Simulation summary

Calculations on CrGa2Te4 [No. 164] with rVV10 yield an electronic density of states near the Fermi level (within about 0.2 eV) of 0.406 states/eV per atom, an electron spin polarization in an energy window around E_F of 38.16 %, a modulus of rigidity (Hill average) of 13.76 GPa, a modulus of elasticity (Hill average) of 36.30 GPa, an elastic stiffness coefficient c11 of 59.81 GPa and an elastic stiffness coefficient c12 of 24.74 GPa.
Calculations on WPtS3Se [No. 8] with TM yield an electronic density of states near the Fermi level (within about 0.2 eV) of 0.526 states/eV per atom.
Calculations on La2CoRh2Ni [C2/m] (+1.6% uniaxial strain along [010]) with LDA yield an electronic density of states near the Fermi level (within about 0.2 eV) of 0.818 states/eV per atom.
Calculations on Sr2CuO4 [No. 139] (under an applied pressure of 8 GPa) with HSE06 yield an electronic density of states near the Fermi level (within about 0.2 eV) of 0.087 states/eV per atom.
With r2SCAN, we obtain for Ti6Si2C [No. 189] an electronic density of states near the Fermi level (within about 0.2 eV) of 0.362 states/eV per atom.
Calculations on Ca2RhZn3 [No. 166] with TPSS yield an electronic density of states near the Fermi level (within about 0.2 eV) of 0.624 states/eV per atom.
Calculations on BaNi2Cu3 [P6/mmm] with PBEsol yield an electronic density of states near the Fermi level (within about 0.2 eV) of 0.475 states/eV per atom, a modulus of rigidity (Hill average) of 43.33 GPa, a modulus of elasticity (Hill average) of 114.0 GPa, an elastic stiffness coefficient c11 of 135.8 GPa, an elastic stiffness coefficient c12 of 72.39 GPa and an elastic stiffness coefficient c13 of 83.37 GPa.
With rev-vdW-DF2, we obtain for CeFeGe3 [No. 107] (uniaxially strained by -2% along [001]) (remark: doubtful: the average over energy may be far from the value at the Fermi level itself, and can even change the other way) an electronic density of states near the Fermi level (within about 0.2 eV) of 1.569 states/eV per atom.
With BLYP, we obtain for MgSnTe2 [No. 166] (under an applied pressure of 1.5 GPa) an electronic density of states near the Fermi level (within about 0.2 eV) of 0.024 states/eV per atom.
With PBEsol+SOC, we obtain for SnSiGe2 [No. 160] an electronic density of states near the Fermi level (within about 0.2 eV) of 0.052 states/eV per atom.
With rev-vdW-DF2, we obtain for AuSn2 [No. 58] (biaxially strained by +4.5% in the (010) plane, cell otherwise fixed) an electronic density of states near the Fermi level (within about 0.2 eV) of 0.487 states/eV per atom, an energy relative to the unstrained structure of 32.87 meV atom⁻¹ and a direction-averaged in-plane stress σ_ip (positive for tension) of 3.819 GPa.
Calculations on Pd4ZnGaP [P4/mmm] with PBEsol (remark: doubtful) yield an electronic density of states near the Fermi level (within about 0.2 eV) of 0.548 states/eV per atom.